* PtRh2Cr (P4/mmm): r2SCAN a 3.818 angstrom, lattice constant c 3.818 angstrom
* A15 Cr3Si, substitutional Pt impurity at the Si site (Pt_Si), 1 in 8: r2SCAN a 4.502 angstrom, average distance from the dopant site to its 12 nearest neighbors 2.573 angstrom, per-atom volume change ΔV/V0 1.490 %
* SrCr2P2 (I4/mmm), Zr substituting for Sr, 1 in 5: PBEsol a 3.713 angstrom, lattice constant c 11.73 angstrom, average distance from the dopant site to its 8 nearest neighbors 3.006 angstrom, per-atom volume change ΔV/V0 -5.213 %
* Pb3S2Se (P21/m): r2SCAN a 6.058 angstrom, cell length b 6.057 angstrom, lattice constant c 9.538 angstrom, crystallographic density Dx 7.653 g/cm^3, mean nearest-neighbour (NN) spacing 2.973 angstrom, lattice parameter β (conventional cell) 108.5 °
* Cu2CoRu (P4/mmm): PBEsol a 2.495 angstrom, lattice constant c 7.589 angstrom
* MoW3Si8 (Cmmm), substitutional Al impurity at the Si site (Al_Si) (next to 1 Mo, 5 Si and 4 W), 1 in 16: r2SCAN a 6.420 angstrom, cell length b 15.72 angstrom, lattice constant c 3.212 angstrom, average distance from the dopant site to its 10 nearest neighbors 2.633 angstrom, per-atom volume change ΔV/V0 0.607 %
* gamma′-AlPt3: r2SCAN a 3.889 angstrom; vs experiment: a = 3.876 Å (Cu3Au type)
* Zn4Ni3Pt (Pmmm): r2SCAN a 3.358 angstrom, cell length b 3.834 angstrom, lattice constant c 7.641 angstrom